Simulation summary

Task: estimate the DFT (r2SCAN) result for FePtCu2 (I-4m2).
Answer: μ_0M_s 0.83 T and spin polarization at EF -52 %

Q: What does DFT (r2SCAN) give for Ba2Sr3Ge4 (No. 14)?
A: The μ_0M_s is 0.064 T and the spin polarization at EF is -21 %.

Task: estimate the r2SCAN+U result for KMnGa2(PO4)3·2H2O (No. 15).
Answer: μ_0M_s 0.20 T

Task: estimate the r2SCAN+rVV10 result for PuO2(SeO3) (No. 11).
Answer: μ_0M_s 0.23 T

Task: estimate the r2SCAN+U result for CeTa2VO8 (No. 12).
Answer: μ_0M_s 0.23 T

Task: estimate the DFT (r2SCAN) result for PuAgZnAs2 (No. 156).
Answer: μ_0M_s 0.54 T and spin polarization at EF 100 %

Q: What does r2SCAN+U+rVV10 give for KFe3Cl12 (No. 161)?
A: The μ_0M_s is 0.29 T and the spin polarization at EF is 100 %.

Q: What does DFT (r2SCAN) give for K4Cu3Cl10 (No. 139)?
A: The μ_0M_s is 0.026 T and the spin polarization at EF is -22 %.

Q: What does DFT (r2SCAN) give for Fe2Sc3B2N3 (I4/mmm)?
A: The μ_0M_s is 0.31 T and the spin polarization at EF is -6 %.

Q: What does r2SCAN+U give for LiMnPaO5 (No. 15)?
A: The μ_0M_s is 0.41 T.

Q: What does DFT (r2SCAN) give for Hf2Ni5Ir (No. 55)?
A: The μ_0M_s is 0.022 T and the spin polarization at EF is -16 %.

Q: What does DFT (r2SCAN) give for YFeNi2 (No. 166)?
A: The μ_0M_s is 0.64 T and the spin polarization at EF is -11 %.